DFT results

the (101̄1) Ag₄Au surface (space group #166) (4.9 Å slab) was studied in hybrid DFT (HSE06) (remark: doubtful), where its work function Φ equals 4.41 eV.
Within vdW-DF-cx, a (11-20) film of TiTaSi₂ (parent-cubic {110} orientation, thickness of about 7 Å, with replacement of the outermost silicon by carbon) is found to have a work function Φ of 4.81 eV.
Within DFT (PBEsol), the (010) PtRh₃Mn surface (space group #11) (3.8 Å slab) (remark: not the ground state) is found to have a work function Φ of 5.14 eV.
Within DFT (PBEsol), the (100) surface of Pd4CuIn (space group C2/m) (12.5 Å film) is found to have a work function Φ of 4.59 eV.
A (100) film of Ni₄Pt₂Co (film thickness ~8 Å, plane indexed on the ordered lattice) was studied in DFT (r2SCAN), where its work function Φ equals 4.89 eV.
Within DFT (PBEsol), a (001) film of Zr2C (about 9 Å thick) is found to have a work function Φ of 3.55 eV.
A (100) film of Al₃ZnTi₂ (approximately 8 Å thick, indexed in the ordered unit cell, with Sn on the outermost Al sites) was studied in WC, where its work function Φ equals 4.19 eV.
Within WC, the (112̄0) PdPt₂Co surface (space group #166) (4.1 Å slab) is found to have a work function Φ of 4.71 eV.